DFT results

Task: estimate the r²SCAN result for SrTa4Ru5 (P4/mmm).
Answer: shear modulus μ 65 GPa and elastic modulus 173 GPa

Task: estimate the r²SCAN result for the Ta-Ru compound Ta3Ru (P4/nmm).
Answer: shear modulus μ 94 GPa and elastic modulus 251 GPa

Task: estimate the r²SCAN result for Be3WN4 (Pnma).
Answer: shear modulus μ 104 GPa and elastic modulus 263 GPa

Q: What does r2SCAN+rVV10 give for EuZnIn12Se7S7 (P1)?
A: The shear modulus μ is 12 GPa and the elastic modulus is 31 GPa.

Q: What does r²SCAN give for tantalum molybdenum carbide (Ta2Mo2C3) (C2/m)?
A: The shear modulus μ is 143 GPa and the elastic modulus is 360 GPa.

Task: estimate the r2SCAN+rVV10 result for copper indium hafnium sulfide (CuInHfS3) (Cmcm).
Answer: shear modulus μ 29 GPa and elastic modulus 73 GPa

Q: What does r2SCAN+rVV10 give for thorium ditelluride (ThTe2) (P-62m)?
A: The shear modulus μ is 28 GPa and the elastic modulus is 75 GPa.

Task: estimate the r²SCAN result for the Ga-Al compound GaAl12 (R-3).
Answer: shear modulus μ 36 GPa and elastic modulus 96 GPa

Q: What does r²SCAN give for NaLi5Ga7AlSb2Te12 (P1)?
A: The shear modulus μ is 16 GPa.

Task: estimate the r²SCAN result for cobalt aluminum phosphide (Co2AlP) (P4/mmm).
Answer: shear modulus μ 74 GPa and elastic modulus 192 GPa

Q: What does r²SCAN give for lithium niobium oxide (Li23Nb8O32) (Cm)?
A: The shear modulus μ is 52 GPa and the elastic modulus is 132 GPa.

Task: estimate the r²SCAN result for Hf7Ti2Hg6 (P-3c1).
Answer: shear modulus μ 34 GPa and elastic modulus 91 GPa

Q: What does r2SCAN+rVV10 give for Ga5O6N (P63mc)?
A: The shear modulus μ is 61 GPa and the elastic modulus is 162 GPa.

Q: What does r²SCAN give for yttrium carbide (Y3C4) (P4/mnc)?
A: The shear modulus μ is 75 GPa and the elastic modulus is 187 GPa.

Task: estimate the r²SCAN result for MAX-phase Hf2SnN.
Answer: shear modulus μ 84 GPa and elastic modulus 216 GPa

Q: What does GGA-PBEsol give for the Co-Ni-Os-Pt compound Co4Ni15OsPt20 (I4/m)?
A: The shear modulus μ is 111 GPa and the elastic modulus is 291 GPa.